First-principles data

Rb2NaMnO4 (space group P21/m), S substituting for O (site 1 of 3), 1 in 16 by BEEF-vdW -> calculated widest gap near the Fermi level 1.035 eV, calculated gap between filled and empty levels 1.035 eV